Calculated properties

gas-phase reaction cyclo[C(CH2)CHCHCHCH] → cyclo[C(CH2)CHCCHCH] + H by a collision-limit estimate on CCSD(T)//PBE0-D3(BJ) with Lindemann falloff (remark: not checked against measurements) => upper bound on the rate constant as log10(k/s⁻¹), 300 °C, 100 Pa N2 -26.9
gas-phase reaction SiI3CH2CHCH2 → CH2CHCH2 + SiI3 by a collision-limit estimate on r²SCAN-D4//PBE0-D3(BJ) with Lindemann falloff (remark: not checked against measurements) => upper bound on the rate constant as log10(k/s⁻¹), 300 °C, 100 Pa N2 -3.3
gas-phase reaction MoO2Br2 → MoOBr2 + O by a collision-limit estimate on CCSD(T)//PBE0-D3(BJ) with Lindemann falloff (remark: not checked against measurements) => upper bound on the rate constant as log10(k/s⁻¹), 300 °C, 100 Pa N2 -35.9
gas-phase reaction MoO2F2 → MoOF2 + O by a collision-limit estimate on r²SCAN-D4//PBE0-D3(BJ) with Lindemann falloff (remark: not checked against measurements) => upper bound on the rate constant as log10(k/s⁻¹), 300 °C, 100 Pa N2 -41.8